Computed values

* calcium lanthanum ruthenium carbide (Ca₂LaRuC₄) in C2/m, #12: r²SCAN elastic stiffness constant C44 23.9 GPa, elastic stiffness constant C55 46.6 GPa, elastic stiffness constant C66 13.5 GPa, elastic stiffness constant C15 -47.3 GPa, elastic stiffness constant C25 6.5 GPa, elastic stiffness constant C35 21.2 GPa
* Cs-Ag-Bi compound Cs₂AgBi in Cmcm, #63: r2SCAN+rVV10 volume per atom 42.5 Å^3/atom